Computed values

LaInC (P4/nmm); r2SCAN meta-GGA; D_calc: 5.967 g/cm3; mean nearest-neighbor separation: 2.690 Å; cell parameter a: 3.913 Å; c-axis lattice parameter: 9.658 Å; mean bond length between the C site and its 4 nearest neighbours: 2.457 Å
NiZrO3 (R-3, #148), +1.5% biaxial strain in the (10-10) plane; TASK; magnetic moment per atom: 0.4 Bohr magnetons per atom